{"compound": "a-SiO₂ with an OH site density of 4.1 sites/nm²", "system": "tetrakis(dimethylamido)hafnium adsorbed on a full inhibitor layer of 1,2,4-triazole (bound by triazole + OH* → C2H2N3* + H2O; 3.4 per nm²), 1.45 nm² supercell, gas pressure 10 Pa", "method": "transition-state theory on HSE06-D3(BJ)//r2SCAN+rVV10", "remark": "not checked against measurements; one patch of a glass that a learned potential made; the slab has a lower form; with estimated vibrations", "log10 of the equilibrium fractional coverage by the intact molecule at 250 °C, ignoring reactions": -9.0}